Computed values

formula  symmetry  case  method  remark  result
RhPt2Zn  Cmmm, No. 65  ε_biax = -4.5% in the (001) plane  HSEsol  -  mean Fermi velocity 5.843 10⁵ m/s; energy relative to the unstrained cell 80.19 meV/atom; mean in-plane stress, positive in tension -21.41 GPa
Y2PdAg  P4/mmm, No. 123  -  r2SCAN+SOC  doubtful  mean Fermi velocity 5.184 10⁵ m/s
Ti2CS  R3m, No. 160  with the lattice vectors of Hf2CS  SCAN  -  mean Fermi velocity 2.740 10⁵ m/s
ZnGe  Cm, No. 8  -  r²SCAN  doubtful  mean Fermi velocity 6.559 10⁵ m/s